Calculated properties

We ran DD-RSH-CAM on P on Zn's site in MgZn7Se8 in F-43m (an ordered alloy, on the 24g site with 4 Se neighbours at a mean 2.46 Å) and found that its distance between P and its nearest neighbor Se in the +3 charge state is 2.24 Å, its off-centre displacement of the P atom at charge +3 is 0.02 Å, its distance between P and its nearest neighbor Se in the +2 charge state is 2.32 Å, its off-centre displacement of the P atom at charge +2 is 0.02 Å, its distance between P and its nearest neighbor Se in the +1 charge state is 2.40 Å and its off-centre displacement of the P atom at charge +1 is 0.09 Å. We ran HSE06 on a P(Pb) center in rock-salt PbSe in Fm-3m and found that its distance between P and its nearest neighbor Se in the +1 charge state is 2.30 Å and its off-centre displacement of the P atom at charge +1 is 0.55 Å.